| Crystal | Theory | Remark | Forward activation barrier from the adsorbed reactant [eV] |
|---|---|---|---|
| H-transfer step from adsorbed PH₂ to the Ru(0001) surface, PH₂* → PH* + H* | optB88-vdW//rev-vdW-DF2 | the same calculation in rev-vdW-DF2 missed its lab check; the saddle is mainly another motion than the bond's breaking | 0.15 |
| surface reaction Si(CH₃)₂(OC(CH₃)(CHC(CH₃)(O)))(ads) → Si(CH₃)(OC(CH₃)(CHC(CH₃)(O)))(ads) + CH₃(ads) on Mo(110) | optB88-vdW//rev-vdW-DF2 | the same calculation in rev-vdW-DF2 missed its lab check | 0.50 |